Calculated properties

We ran G0W0@r2SCAN on Lu2NiSn2 (C2/m) and found that its lifetime of electrons at 2 eV by G0W0 is 5.9 fs, its inelastic mean free path of electrons at 2 eV by G0W0 is 2.0 nm, its inelastic mean free path of electrons at 5 eV by G0W0 is 0.6 nm, its lifetime of holes at 2 eV by G0W0 is 5.2 fs and its inelastic mean free path of holes at 2 eV by G0W0 is 0.5 nm.
When Pb3TiO5 (P21) is calculated with MPB, on r2SCAN+rVV10 with the gap of HSE06, the shortest wavelength at which a waveguide's dispersion is anomalous is 701 nm.
We ran DFT (r2SCAN) on K2PtC2 (P-3m1) and found that its density is 4.16 g/cm³, its energy above competing phases is -56 meV/atom and its cohesive energy is 4.70 eV/atom.
We ran r2SCAN+rVV10 on the (010) surface of Mg3CdO4 (Pmn21) and found that its ionization energy is 5.75 eV.
We ran DFT (r2SCAN) on PdSi64(100) surface (P-43m) and found that its surface energy is 1.48 J/m².
When α-AgSbS2 (C2/c) is calculated with a fit to the RPA's screening (on r2SCAN's bands), the inverse range of the screening is 1.26 Å⁻¹.
We ran r2SCANh on HfOS (P213) and found that its calculated least direct gap is 4.72 eV, its calculated band gap with spin-orbit coupling is 3.86 eV, its density is 8.24 g/cm³ and its energy above competing phases is -4 meV/atom.
We ran derived from AMSET without the carriers' screening of phonons (r2SCAN's bands fitted to HSE06's, with spin-orbit coupling), and from the phonons' Boltzmann equation (r2SCAN) on HgZnS2 (R3m) and found that its peak figure of merit with electrons at 900 K for the lattice scaled from 300 K is 0.536.